First-principles data

crystal & system & functional & remark & result \\
\hline
the reaction MoO(HCl)(NH2)Cl2* → MoO(NH2)Cl2* + HCl* on Mo/N-terminated β-Mo2N(001) & - & harmonic transition-state theory on r2SCAN+rVV10//rev-vdW-DF2 & the same calculation in rev-vdW-DF2 missed its lab check on barriers; the saddle is mainly another motion than the bond's breaking & log10 of the forward rate constant in s⁻¹ (200 °C) 5.6; log10 of the forward rate constant in s⁻¹ (300 °C) 7.1; log10 of the forward rate constant in s⁻¹ (400 °C) 8.2; log10 of the backward rate constant in s⁻¹ (300 °C, per site at unit coverages) 6.1 \\
the reaction cyclo[C(CHC)CCCHCH]* → CCHCHC(C)CHC* on Ir(111) & - & harmonic transition-state theory on RPBE//rev-vdW-DF2 & the saddle has no imaginary mode on a rigid slab; DFT didn't follow the whole path & log10 of the forward rate constant in s⁻¹ (200 °C) 10.6; log10 of the forward rate constant in s⁻¹ (300 °C) 11.0; log10 of the forward rate constant in s⁻¹ (400 °C) 11.3; log10 of the backward rate constant in s⁻¹ (300 °C) 5.4 \\
HCOOH* → HCO* + OH* on Ru(101̄1) & - & harmonic transition-state theory on RPBE//rev-vdW-DF2 & - & log10 of the forward rate constant in s⁻¹ (200 °C) 12.6; log10 of the forward rate constant in s⁻¹ (300 °C) 12.8; log10 of the forward rate constant in s⁻¹ (400 °C) 12.9; log10 of the backward rate constant in s⁻¹ (300 °C, per site at unit coverages) 2.9; log10 of the reaction probability per collision from the gas (300 °C) -5.4 \\
SiFCH₃(a) → CH₃(a) + SiF(a), CoSi(100), Co/Si termination & - & harmonic transition-state theory on optB88-vdW//rev-vdW-DF2 & the same calculation in rev-vdW-DF2 missed its lab check on barriers & log10 of the forward rate constant in s⁻¹ (200 °C) 1.2; log10 of the forward rate constant in s⁻¹ (300 °C) 3.0; log10 of the forward rate constant in s⁻¹ (400 °C) 4.3; log10 of the backward rate constant in s⁻¹ (300 °C, per site at unit coverages) 8.6 \\
CHCHCHCHCCH dissociation into CHCHCH and CHCCH on the Si-terminated (011) surface of PtSi (lattice axes b < a < c) & - & harmonic transition-state theory on r2SCAN+rVV10//rev-vdW-DF2 & the same calculation in rev-vdW-DF2 missed its lab check on barriers & log10 of the forward rate constant in s⁻¹ (200 °C) -2.5; log10 of the forward rate constant in s⁻¹ (300 °C) 0.3; log10 of the forward rate constant in s⁻¹ (400 °C) 2.2; log10 of the backward rate constant in s⁻¹ (300 °C, per site at unit coverages) -0.5 \\
surface reaction C4(star, ad) → CCC(ad) + C(ad) on the Al-terminated Al₃Ti(110) slab & star-C4: three bare carbon atoms around a fourth & harmonic transition-state theory on r2SCAN+rVV10//rev-vdW-DF2 & the same calculation in rev-vdW-DF2 missed its lab check on barriers & log10 of the forward rate constant in s⁻¹ (200 °C) 4.9; log10 of the forward rate constant in s⁻¹ (300 °C) 6.4; log10 of the forward rate constant in s⁻¹ (400 °C) 7.5; log10 of the backward rate constant in s⁻¹ (300 °C, per site at unit coverages) -5.2 \\
reaction HF* + O* → OH* + F* on Al-terminated θ-CuAl2(001) & - & harmonic transition-state theory on RPBE//rev-vdW-DF2 & a lower minimum lies just before the saddle & log10 of the forward rate constant in s⁻¹ (200 °C, per site at unit coverages) 7.0; log10 of the forward rate constant in s⁻¹ (300 °C, per site at unit coverages) 7.9; log10 of the forward rate constant in s⁻¹ (400 °C, per site at unit coverages) 8.5 \\
SiBr₂CH₃* → CH₃* + SiBr₂* on Mo(110) & - & harmonic transition-state theory on optB88-vdW//rev-vdW-DF2 & the same calculation in rev-vdW-DF2 missed its lab check on barriers; the path may rise further; only an estimate, as no saddle converged; further bonds break past the saddle & log10 of the forward rate constant in s⁻¹ (200 °C) 10.8; log10 of the forward rate constant in s⁻¹ (300 °C) 11.1; log10 of the forward rate constant in s⁻¹ (400 °C) 11.3; log10 of the backward rate constant in s⁻¹ (300 °C, per site at unit coverages) 0.0 \\
Rh(211): BHOC(CF₃)(CHC(CF₃)(O))* -> BOC(CF₃)(CHC(CF₃)(O))* + H* & - & harmonic transition-state theory on r2SCAN+rVV10//rev-vdW-DF2 & the same calculation in rev-vdW-DF2 missed its lab check on barriers; the slab's lower magnetic state isn't used & log10 of the forward rate constant in s⁻¹ (200 °C) 12.1; log10 of the forward rate constant in s⁻¹ (300 °C) 12.3; log10 of the forward rate constant in s⁻¹ (400 °C) 12.4; log10 of the backward rate constant in s⁻¹ (300 °C, per site at unit coverages) 4.6 \\
Al–ligand bond cleavage in adsorbed Al(N(CH₃)₂)3Cl yielding surface-bound Al(N(CH₃)₂)2Cl and N(CH₃)₂ fragments on Al-terminated RuAl(100) & - & harmonic transition-state theory on RPBE//rev-vdW-DF2 & - & log10 of the forward rate constant in s⁻¹ (200 °C) 6.8; log10 of the forward rate constant in s⁻¹ (300 °C) 7.9; log10 of the forward rate constant in s⁻¹ (400 °C) 8.6; log10 of the backward rate constant in s⁻¹ (300 °C, per site at unit coverages) 3.4 \\
the reaction Cu(dmap)* → Cu* + dmap* on Cu(111) & dmap: 1-dimethylamino-2-propoxide & harmonic transition-state theory on RPBE//rev-vdW-DF2 & - & log10 of the forward rate constant in s⁻¹ (200 °C) 6.7; log10 of the forward rate constant in s⁻¹ (300 °C) 7.8; log10 of the forward rate constant in s⁻¹ (400 °C) 8.5; log10 of the backward rate constant in s⁻¹ (300 °C, per site at unit coverages) 12.5 \\
elementary step *BN → *B + *N on the Si-terminated tetragonal WSi₂(112) surface & - & harmonic transition-state theory on optB88-vdW//rev-vdW-DF2 & the same calculation in rev-vdW-DF2 missed its lab check on barriers; the surface itself rearranges & log10 of the forward rate constant in s⁻¹ (200 °C) -1.0; log10 of the forward rate constant in s⁻¹ (300 °C) 1.5; log10 of the forward rate constant in s⁻¹ (400 °C) 3.2 \\
reaction Co(acac)* + H* → Co* + Hacac* on Al/Co-terminated CoAl(110) & Hacac: acetylacetone (enol), acac: acetylacetonate & harmonic transition-state theory on rev-vdW-DF2 & this method missed its lab check on barriers; the program warned about an electronic state; only an estimate, as no saddle converged & log10 of the forward rate constant in s⁻¹ (200 °C, per site at unit coverages) -12.2; log10 of the forward rate constant in s⁻¹ (300 °C, per site at unit coverages) -7.6; log10 of the forward rate constant in s⁻¹ (400 °C, per site at unit coverages) -4.3; log10 of the backward rate constant in s⁻¹ (300 °C, per site at unit coverages) 3.3 \\
*Ti(NH)I → *Ti(NH) + *I on the N/Ti-terminated TiN(100) facet & - & harmonic transition-state theory on RPBE//rev-vdW-DF2 & - & log10 of the forward rate constant in s⁻¹ (200 °C) -1.6; log10 of the forward rate constant in s⁻¹ (300 °C) 0.9; log10 of the forward rate constant in s⁻¹ (400 °C) 2.6; log10 of the backward rate constant in s⁻¹ (300 °C, per site at unit coverages) 11.5 \\
elementary step AlH(CH₃)₂Cl* + TaCl₄* → Ta(CH₃)Cl₄* + AlH(CH₃)Cl* on Al-terminated Al₃Ta(110) & - & harmonic transition-state theory on r2SCAN+rVV10//rev-vdW-DF2 & the same calculation in rev-vdW-DF2 missed its lab check on barriers; the program warned about an electronic state; the saddle is only one stage's, and another may be higher; the barrier may be too low, as DFT didn't follow the whole path; DFT didn't follow the whole path & log10 of the forward rate constant in s⁻¹ (200 °C, per site at unit coverages) -8.7; log10 of the forward rate constant in s⁻¹ (300 °C, per site at unit coverages) -5.2; log10 of the forward rate constant in s⁻¹ (400 °C, per site at unit coverages) -2.8 \\
dissociation of adsorbed RhCl(PF₃)₂ into adsorbed Rh(PF₃)₂ and an adsorbed Cl atom on Si-terminated MnP-type RhSi(011) (axes b < a < c) & - & harmonic transition-state theory on RPBE//rev-vdW-DF2 & the barrier may be too low, as DFT didn't follow the whole path; it probably has a faster way to split & log10 of the forward rate constant in s⁻¹ (200 °C) 6.1; log10 of the forward rate constant in s⁻¹ (300 °C) 7.2; log10 of the forward rate constant in s⁻¹ (400 °C) 8.1; log10 of the backward rate constant in s⁻¹ (300 °C, per site at unit coverages) 3.8; log10 of the reaction probability per collision from the gas (300 °C) 0.0 \\
the reaction Mo((CH3)3CN)2(N(CH3)2)2* → Mo(CH3C(CH2)(CH3)N)((CH3)3CN)(N(CH3)2)2* + H* on Si-terminated tetragonal MoSi2(112) & - & harmonic transition-state theory on optB88-vdW//rev-vdW-DF2 & the same calculation in rev-vdW-DF2 missed its lab check on barriers & log10 of the forward rate constant in s⁻¹ (200 °C) -7.6; log10 of the forward rate constant in s⁻¹ (300 °C) -4.1; log10 of the forward rate constant in s⁻¹ (400 °C) -1.6; log10 of the backward rate constant in s⁻¹ (300 °C, per site at unit coverages) -7.6; log10 of the reaction probability per collision from the gas (300 °C) -0.1 \\
reaction Ni(CH3CH(CH3)NCHCNCH(CH3)CH3)(iPr-dad)* → Ni(iPr-dad)* + CH3CH(CH3)NCHCNCH(CH3)CH3* on Si-terminated NiSi2(111) & iPr-dad: 1,4-diisopropyl-1,4-diazabutadiene & harmonic transition-state theory on rev-vdW-DF2 & this method missed its lab check on barriers & log10 of the forward rate constant in s⁻¹ (200 °C) 2.3; log10 of the forward rate constant in s⁻¹ (300 °C) 4.1; log10 of the forward rate constant in s⁻¹ (400 °C) 5.4; log10 of the backward rate constant in s⁻¹ (300 °C, per site at unit coverages) -1.0 \\
SiHCH3(ads) → SiCH3(ads) + H(ads) on Ni-terminated δ-Ni2Si(100) (axes b < a < c) & - & harmonic transition-state theory on RPBE//rev-vdW-DF2 & - & log10 of the forward rate constant in s⁻¹ (200 °C) 11.0; log10 of the forward rate constant in s⁻¹ (300 °C) 11.5; log10 of the forward rate constant in s⁻¹ (400 °C) 11.8; log10 of the backward rate constant in s⁻¹ (300 °C, per site at unit coverages) 10.9 \\
the reaction Al(C2H5)2F* → Al(C2H5)F* + C2H5* on Al/Ni-terminated NiAl(110) & - & harmonic transition-state theory on RPBE//rev-vdW-DF2 & - & log10 of the forward rate constant in s⁻¹ (200 °C) 8.3; log10 of the forward rate constant in s⁻¹ (300 °C) 9.0; log10 of the forward rate constant in s⁻¹ (400 °C) 9.4; log10 of the backward rate constant in s⁻¹ (300 °C, per site at unit coverages) 9.2; log10 of the reaction probability per collision from the gas (300 °C) -5.8 \\
dissociation of adsorbed SiF₃CH₃ into adsorbed CH₃ and SiF₃ on Si-terminated C49 TiSi₂(021) (lattice parameters a < c < b) & - & harmonic transition-state theory on RPBE//rev-vdW-DF2 & - & log10 of the forward rate constant in s⁻¹ (200 °C) -12.7; log10 of the forward rate constant in s⁻¹ (300 °C) -8.5; log10 of the forward rate constant in s⁻¹ (400 °C) -5.5; log10 of the backward rate constant in s⁻¹ (300 °C, per site at unit coverages) -8.5; log10 of the reaction probability per collision from the gas (300 °C) -24.9 \\
reaction AlCpI2* → AlI2* + (Cp)* on Al-terminated γ-TiAl(110) & - & harmonic transition-state theory on RPBE//rev-vdW-DF2 & no saddle was found on the path & log10 of the forward rate constant in s⁻¹ (200 °C) 9.3; log10 of the forward rate constant in s⁻¹ (300 °C) 10.2; log10 of the forward rate constant in s⁻¹ (400 °C) 10.8; log10 of the backward rate constant in s⁻¹ (300 °C, per site at unit coverages) 5.8; log10 of the reaction probability per collision from the gas (300 °C) -2.6 \\
cyclo[CH(O)CHCHCHCH]_ads → Cp_ads + O_ads on the (110) facet of W & - & harmonic transition-state theory on RPBE//rev-vdW-DF2 & - & log10 of the forward rate constant in s⁻¹ (200 °C) 10.8; log10 of the forward rate constant in s⁻¹ (300 °C) 11.3; log10 of the forward rate constant in s⁻¹ (400 °C) 11.7; log10 of the backward rate constant in s⁻¹ (300 °C, per site at unit coverages) -3.0 \\
dissociation of adsorbed SiCl₃F into SiCl₃* and F* on Si-terminated TaSi₂(101̄2) & - & harmonic transition-state theory on RPBE//rev-vdW-DF2 & the saddle is mainly another motion than the bond's breaking; the reactant is unbound in this method, so this means little & log10 of the forward rate constant in s⁻¹ (200 °C) 2.8; log10 of the forward rate constant in s⁻¹ (300 °C) 4.4; log10 of the forward rate constant in s⁻¹ (400 °C) 5.5 \\